{"formula": "TaWB2", "sg": "Imma", "xc": "r2SCAN", "net spin moment [μB per atom]": 0.0}
{"formula": "BaMgZnP2", "sg": "P3m1", "xc": "r2SCAN+rVV10", "net spin moment [μB per atom]": 0.0}
{"formula": "IrPS", "sg": "Pmn21", "xc": "r2SCAN", "net spin moment [μB per atom]": 0.0}
{"formula": "Nb2PdTe6", "sg": "C2/m", "xc": "r2SCAN", "net spin moment [μB per atom]": 0.0}
{"formula": "Ca3ThTl2Pb6", "sg": "P-3m1", "xc": "r2SCAN+rVV10", "net spin moment [μB per atom]": 0.0}
{"formula": "TlPbZrTaO6", "sg": "Ama2", "xc": "HSE06", "net spin moment [μB per atom]": 0.0}
{"formula": "Li2BaMg4", "sg": "I4/mmm", "xc": "r2SCAN", "net spin moment [μB per atom]": 0.0}
{"formula": "MgZrO3", "sg": "R3c", "xc": "r2SCAN", "net spin moment [μB per atom]": 0.0}
{"formula": "Zn2SbAs", "sg": "Pca2_1", "xc": "r2SCAN+rVV10", "net spin moment [μB per atom]": 0.0}
{"formula": "InSnTaO6", "sg": "P321", "xc": "r2SCAN", "net spin moment [μB per atom]": 0.0}
{"formula": "CoNiBe6", "sg": "P4/mmm", "xc": "r2SCAN", "net spin moment [μB per atom]": 0.0}
{"formula": "Ta4NiAl", "sg": "I422", "xc": "r2SCAN", "net spin moment [μB per atom]": 0.0}
{"formula": "BeRe2O8", "sg": "P-3m1", "xc": "vdW-DF3-opt2", "net spin moment [μB per atom]": 0.0}
{"formula": "CaHfNi2Sb2", "sg": "I-42d", "xc": "r2SCAN", "net spin moment [μB per atom]": 0.0}
{"formula": "Sc5N4F", "sg": "I4/m", "xc": "r2SCAN", "net spin moment [μB per atom]": 0.0}
{"formula": "MgAl3", "sg": "Pm-3m", "xc": "r2SCAN", "net spin moment [μB per atom]": 0.0}